First-principles data

| Formula | Space group | Functional | Result |
|---|---|---|---|
| SrMg2RhZn | P4/mmm | r2SCAN | Mg quadrupolar coupling magnitude 16.2 MHz; highest NQR transition frequency for Mg 4.85 MHz; V_zz(Rh) -6.16 ×10²¹ V/m²; Rh quadrupolar asymmetry parameter η_Q 0.00; V_zz(Zn) -11.5 ×10²¹ V/m²; Zn quadrupolar asymmetry parameter η_Q 0.00 |
| NaRb3Te6Th2 | No. 12 | r2SCAN+rVV10 | Th quadrupolar coupling magnitude 610 MHz; highest NQR transition frequency for Th 163 MHz |
| CoHf2Ni | No. 123 | r2SCAN | Co quadrupolar coupling magnitude 10.5 MHz; highest NQR transition frequency for Co 2.24 MHz; V_zz(Ni) -0.48 ×10²¹ V/m²; Ni quadrupolar asymmetry parameter η_Q 0.74; Ni quadrupolar coupling magnitude 1.87 MHz; highest NQR transition frequency for Ni 1.01 MHz |
| CaV2TeO8 | C2/m | r2SCAN | V quadrupolar coupling magnitude 2.17 MHz; highest NQR transition frequency for V 0.461 MHz; V_zz(Te) 2.79 ×10²¹ V/m²; Te quadrupolar asymmetry parameter η_Q 0.00 |
| Ba2MgS5Zr | No. 36 | r2SCAN+rVV10 | Zr quadrupolar coupling magnitude 34.7 MHz; highest NQR transition frequency for Zr 9.88 MHz |
| Au2CuZr | No. 59 | r2SCAN | Cu quadrupolar coupling magnitude 8.54 MHz; highest NQR transition frequency for Cu 4.89 MHz |
| Al2BaP4Sr2 | No. 12 | r2SCAN+rVV10 | Sr quadrupolar coupling magnitude 42.1 MHz; highest NQR transition frequency for Sr 6.96 MHz; V_zz(Al) -1.76 ×10²¹ V/m²; Al quadrupolar asymmetry parameter η_Q 0.02; Al quadrupolar coupling magnitude 6.24 MHz; highest NQR transition frequency for Al 1.87 MHz |
| Ca3In2Ge3O12 | Ia-3d | r2SCAN | In quadrupolar coupling magnitude 36.5 MHz; highest NQR transition frequency for In 6.09 MHz; V_zz(Ge) -4.48 ×10²¹ V/m²; Ge quadrupolar asymmetry parameter η_Q 0.00; Ge quadrupolar coupling magnitude 21.2 MHz; highest NQR transition frequency for Ge 3.54 MHz |